| crystal | symmetry | system | method | calculated bandgap [eV] | measured |
|---|---|---|---|---|---|
| Cs2Rh2NiS4 | No. 69 | - | HSE06 | 1.30 | - |
| Sc2FeVO6 | R3 | -2.4% biaxial strain in the (0001) plane | rMS-RPBEl | 0.00 | - |
| orthorhombic zinc silicon nitride | - | - | GLLB-SC | 5.23 | - |
| Zr2TiCo3Cu6 | Fmmm | -0.8% biaxial strain in the (001) plane | HSE06 | 0.00 | - |
| C26H10N4O4 | No. 2 | - | vdW-DF2 | 0.43 | - |
| Ba3Ag2Bi4 | No. 12 | - | HSE06 | 0.00 | - |
| CaBi2ZrO6 | R3 | at 8 GPa | HSE06 | 4.28 | - |
| MgSr2PdO5 | No. 71 | - | r2SCAN | 0.15 | - |
| ordered BaAl0.5Ga0.5SnH | No. 156 | under uniaxial strain of +2.25% in the [0001] direction, other dimensions fixed | PBEsol+D3(BJ) | 0.37 | - |
| Mg2GeO4 (magnesium orthogermanate) | No. 74 | - | mTASK | 5.11 | Mg2GeO4 (spinel, Fd-3m): optical gap = 5.1 eV (film, spectroscopic ellipsometry) |
| BeO (beryllium oxide) | No. 136 | (100) in-plane biaxial strain of +3% | DD-RSH-CAM | 10.91 | unstrained BeO (P63mc): band gap = 10.5 eV (300 K, average over anisotropy) |
| CdGaAlSe2TeS | P1 | - | HSE06 | 2.42 | - |